Q: What does PBEsol + defect scattering theory give for TiSi (Pnma) (remark: not checked against measurements; this defect holds the excess only below a site fraction of about 6e-11 at 400 °C; only the initial slope, as a whole at.% may add far less)?
A: The residual resistivity per at.% excess Ti in the dilute limit, with Si vacancies as the compensating defect is 252 micro-ohm cm and the residual resistivity per at.% excess Si in the dilute limit, with Ti vacancies as the compensating defect is 210 micro-ohm cm.